PBEsol+SOC run on Al2NiTi (P4/mmm), (110)-oriented surface, 4.0 Å thick film finished: surface energy = 1.86 J/m²
r²SCAN run on Ti2CuH2 (I4/mmm), (100) surface, 9.3 Å film finished: distance between the film's outermost nuclei = 8.407 Å, shortest distance between two atoms = 1.827 Å
r²SCAN run on O2V (P-1), (010)-oriented surface, 5.0 Å thick film finished: largest spin moment on one atom = 1.462 μB
rev-vdW-DF2 run on Ni5AlS2 (I4/mmm) finished: volume = 13.5 Å³ per atom
HISS run on anticotunnite Li2O, phosphorus dopant on an oxygen site, x_P = 25% finished: calculated gap between filled and empty levels = 0.000 eV
r²SCAN run on Hf4Zr3Ti (Pmn21), (010) surface, 12.6 Å film finished: work function = 3.13 eV
r²SCAN run on Ir3Rh, (111) film, about 9 Å thick finished: work function = 5.45 eV
GGA-PBEsol run on Mo5Ta3 (I4mm), (100)-oriented surface, 11.2 Å thick film finished: work function = 4.62 eV